## tetragonal rutile tin dioxide, hydrogen in an interstitial position complexed with an indium dopant on a tin site, charge +1, spin 1/2, about C1 symmetry, nucleus: Sn with 6 O at 2.05 to 2.08 Å, 4.8 Å from the atom with the most spin
DD-PBE0 on HSE06 geometries results
net spin within the atom's Voronoi cell: 0.000 electrons

## monoclinic hafnium oxide, tantalum dopant on a hafnium site complexed with a sulfur dopant on an oxygen site, charge 0, spin 1/2, on the O site with 3 Hf at a mean 2.08 Å, about C1 symmetry, nucleus: Hf with 6 O at 2.04 to 2.34 Å and 1 S at 2.38 Å, 4.43 Å from the atom with the most spin
DFT-HSE06 results
net spin within the atom's Voronoi cell: 0.010 electrons
net s-electron spin within the atom's projector augmented-wave sphere: 0.001 electrons
integrated p spin density inside the atomic PAW sphere: 0.001 electrons
d-orbital spin population in the atom's PAW sphere: 0.007 electrons

## 4H-SiC (space group P63mc), interstitial Rh, 4H polytype, charge +1, spin 1, about C3v symmetry, nucleus: Si with 4 C at 1.79 to 2.04 Å and 1 Rh at 2.17 Å, 2.17 Å from the atom with the most spin, mean of 3 alike
DFT-HSE06 results
remark: the ground state is unsure
net spin within the atom's Voronoi cell: 0.037 electrons
integrated p spin density inside the atomic PAW sphere: 0.025 electrons
d-orbital spin population in the atom's PAW sphere: -0.002 electrons

## diamond-cubic Ge (space group Fd-3m), interstitial Ti, at the measured lattice, charge +1, spin 3/2, about Td symmetry, nucleus: Ge with 4 Ge at 2.45 Å, 8.49 Å from the atom with the most spin, mean of 12 alike
DFT-HSE06 results
net spin within the atom's Voronoi cell: 0.001 electrons

## hexagonal lanthanum oxide (space group P-3m1), hydrogen in an interstitial position complexed with a hafnium dopant on a lanthanum site, charge -1, spin 1/2, about Cs symmetry, nucleus: Hf with 5 O at 2.05 to 2.12 Å and 1 H at 2.10 Å, part of the defect, 4.13 Å from the atom with the most spin
DFT-HSE06 results
remark: a lower, rearranged state exists; the cell is far too small for this state
net spin within the atom's Voronoi cell: 0.003 electrons
d-orbital spin population in the atom's PAW sphere: 0.002 electrons

## HfZrO4 (HZO) (space group Pc), fluorine dopant on an oxygen site complexed with a carbon dopant on an oxygen site, polar orthorhombic phase, Hf and Zr in alternate (001) planes, charge -2, spin 1/2, on the O site with 1 Hf and 2 Zr at a mean 2.11 Å and the O site with 2 Hf and 2 Zr at a mean 2.19 Å, about C1 symmetry, nucleus: Zr with 7 O at 2.08 to 2.22 Å, 3.31 Å from the atom with the most spin
r2SCAN on HSE06 geometries results
net spin within the atom's Voronoi cell: 0.133 electrons

## rutile (titanium dioxide), chromium dopant on a titanium site, charge 0, spin 1, about C2 symmetry, nucleus: Ti with 6 O at 1.92 to 2.05 Å, 3.52 Å from the atom with the most spin, mean of 4 alike
PBEsol on HSE06 geometries results
net spin within the atom's Voronoi cell: 0.017 electrons

## diamond cubic Si (space group Fd-3m), Au on Si's site next to Se on Si's site, charge +2, spin 1/2, about Cs symmetry, nucleus: Si with 3 Si at 2.32 to 2.35 Å and 1 Au at 2.41 Å, with the most spin
r2SCAN on HSE06 geometries results
net spin within the atom's Voronoi cell: 0.216 electrons